Within DFT (PBEsol), a substitutional cadmium impurity at the lithium site (Cd$_{Li}$) in cubic CaGeLi$_{2}$ (Fm-3m) (1 out of 32) is found to have a substitutional energy of 1.0 eV.

A substitutional lead impurity at the tin site (Pb$_{Sn}$) in tetragonal ordered ZnSn$_{0.5}$Ge$_{0.5}$As$_{2}$ (I-4) (1 out of 5) was studied in DFT (PBEsol), where its substitutional energy equals 0.7 eV.

Within DFT (PBEsol), a substitutional tin impurity at the phosphorus site (Sn$_{P}$) (next to 4 Al) in rhombohedral Al$_{5}$As$_{4}$In$_{2}$P$_{3}$ (R3m) (1 out of 9) (remark: doubtful: it relaxed to a cell whose proportions differ from the given one's by over 8%) is found to have a substitutional energy of 2.4 eV.

A substitutional fluorine impurity at the nitrogen site (F$_{N}$) (site 2 of 2) in rhombohedral Al$_{8}$C$_{3}$N$_{4}$ (R-3m) (1 out of 12) was studied in r2SCAN meta-GGA, where its substitutional energy equals 0.5 eV.

Cl substituting for S in KN2O2SF5 (P21/m) (1 in 4) was studied in rVV10, where its substitutional energy equals 6.8 eV.

Cs substituting for Fr in FrNa2Cu3P2 (R-3m) (1 in 4) was studied in r2SCAN meta-GGA, where its substitutional energy equals -0.2 eV.

A substitutional lithium impurity at the palladium site (Li$_{Pd}$) (site 3 of 3) in orthorhombic Au$_{2}$CuPd$_{5}$ (Pbam) (1 out of 20) was studied in HSE06 hybrid DFT, where its substitutional energy equals -1.1 eV.

A substitutional tellurium impurity at the sulfur site (Te$_{S}$) (site 2 of 3) in wurtzite-stannite copper zinc germanium sulfide (1 out of 16) was studied in DFT-LDA (remark: doubtful: it includes the strain energy of another functional's geometry), where its substitutional energy equals 1.4 eV.

A substitutional rhodium impurity at the tellurium site (Rh$_{Te}$) in beta-gallium telluride (1 out of 16) was studied in DFT-LDA (remark: doubtful: it includes the strain energy of another functional's geometry), where its substitutional energy equals 2.2 eV.

Within r2SCAN meta-GGA, a substitutional sulfur impurity at the selenium site (S$_{Se}$) in cubic Cl$_{6}$Rb$_{2}$Se (Fm-3m) (1 out of 4) is found to have a substitutional energy of 1.2 eV.

Within vdW-DF2, Ag substituting for Ga in V2GaC (P63/mmc) (1 in 8) is found to have a substitutional energy of 0.9 eV.

A substitutional silicon impurity at the boron site (Si$_{B}$) (site 2 of 2) in triclinic BLiO$_{3}$Zn (P-1) (1 out of 8) was studied in MACE-MPA-0 (machine-learned potential), where its substitutional energy equals -0.6 eV.

A substitutional gallium impurity at the antimony site (Ga$_{Sb}$) (11-fold site) in hexagonal Li$_{2}$Sb (P-62c) (1 out of 12) was studied in MACE-MPA-0 (machine-learned potential) (remark: doubtful), where its substitutional energy equals 1.2 eV.

Within rMS-RPBEl, a substitutional phosphorus impurity at the sulfur site (P$_{S}$) (next to 1 Hf and 2 Zr) in trigonal ordered Hf$_{0.25}$Zr$_{0.75}$SSe (P3) (1 out of 12) (remark: doubtful: it includes the strain energy of another functional's geometry) is found to have a substitutional energy of 2.4 eV.

Se substituting for Sb in GaAl3N2Sb2 (Cmm2) (1 in 8) was studied in PET-MAD-S 1.6 (machine-learned potential), where its substitutional energy equals -0.9 eV.

Within HSE06 hybrid DFT, a substitutional gold impurity at the zinc site (Au$_{Zn}$) in rhombohedral ordered CaMg$_{1.5}$Zn$_{0.5}$ (R-3m) (1 out of 4) is found to have a substitutional energy of -1.1 eV.